Computed values

formation of the CO⁺/Ru(C₄H₆)(CO)⁻ ion pair in electron collisions with free Ru(C₄H₆)(CO)₂ molecules, ligand: butadiene by ωB97M-V//ωB97X-D3(BJ) (remark: not checked against measurements) -> 0 K thermochemical threshold energy 15.12 eV
t-HfO₂:Mn (P42/nmc) with 9.38% Mn on the cation sublattice and 4.69% charge-compensating V_O on the O sublattice, relaxed lattice parameters and positions (zero stress), one Hf₂₉Mn₃O₆₁ SQS, no configurational averaging by HSE06 on r²SCAN+rVV10 geometries (remark: the same calculation in r2SCAN+rVV10 missed its lab check; the polar phase is strongly distorted; the tetragonal cell is distorted, and is tetragonal only on average) -> total energy difference with respect to the polar Pca2_1 polymorph -8.9 meV per formula unit
AlH2(CH3) adsorbed on Al/Co-terminated CoAl(110) by detailed balance with unit sticking on rev-vdW-DF2 (remark: this method missed its lab check on binding energies) -> log10(k_des/s⁻¹) at 200 °C -22.4, log10(k_des/s⁻¹) at 300 °C -15.7, log10(k_des/s⁻¹) at 400 °C -11.1
Br-adsorbed Cu(111) (θ = 13.7 Br/nm², initially adsorbate-free surface), reaction Br(g) → Br(surface), 0.66 nm^2 surface supercell by rev-vdW-DF2//r²SCAN+rVV10 (remark: r2SCAN+rVV10 missed its lab check; a rebuilt layer, which a real surface needn't reach) -> mean ΔE_rxn from zero up to this coverage -2.39 eV